| Compound | Symmetry | Case | experiment | Method | Remark | E<sub>f</sub> [eV per atom] |
|---|---|---|---|---|---|---|
| ThCr2Si2-type Ru<sub>2</sub>BaAs<sub>2</sub> | - | - | - | MACE-MPA-0 (machine-learned potential) | - | -0.7 |
| HfWNb2O8 | Cmm2 | - | - | GGA-PBE | doubtful: it includes the strain energy of another functional's geometry | -2.5 |
| silver sulfide | Cmce | - | Ag2S (β, acanthite, P21/c): formation enthalpy -7.6 kcal/mol | TPSS | doubtful: it includes the strain energy of another functional's geometry | 0.1 |
| InGaS2 | R3m | - | - | PBE+D3(BJ) | - | -0.6 |
| YNbO4 | I-4m2 | - | - | SevenNet-l3i5 (machine-learned potential) | - | -3.0 |
| A15 V3Ge | Pm-3n | - | formation enthalpy -141.2 kJ/mol (cubic, 298 K) | optB88-vdW | doubtful: it includes the strain energy of another functional's geometry | -0.3 |
| ordered Sn<sub>0.125</sub>Ge<sub>0.625</sub>Si<sub>0.25</sub> | P3m1 | P3m1-type order, 10% pairs of dissimilar atoms | - | PET-MAD-S 1.6 (machine-learned potential) | - | 0.1 |
| intermetallic Fe<sub>2</sub>Ni | I4/mmm | - | - | PET-OMat-S (machine-learned potential) | - | 0.0 |
| RbH8ScN4 | P4/n | - | - | GGA-PBE | doubtful: it includes the strain energy of another functional's geometry | -0.7 |
| ordered In<sub>0.75</sub>Al<sub>0.25</sub>As | R3m | - | - | GGA-PBEsol | - | -0.2 |
| BaPbTi2O6 | P4/mmm | - | - | PW91 | - | -2.9 |
| Y<sub>2</sub>In<sub>3</sub>N<sub>5</sub> (yttrium indium nitride) | R-3m | - | - | PET-OMat-S+D3(BJ) (machine-learned potential) | - | -0.7 |
| Al<sub>5</sub>P<sub>3</sub>N<sub>2</sub> | R3m | - | - | GGA-PBEsol | doubtful: it includes the strain energy of another functional's geometry | -0.6 |
| intermetallic MoNi | P4/mmm | - | - | GGA-PBE | - | 0.1 |
| ordered Cd<sub>0.5</sub>Mg<sub>0.5</sub>Te | P3m1 | - | - | GGA-PBEsol | - | -0.6 |
| BaAl<sub>2</sub>ZrO<sub>6</sub> (barium aluminum zirconium oxide) | R32 | - | - | SevenNet-l3i5 (machine-learned potential) | - | -2.8 |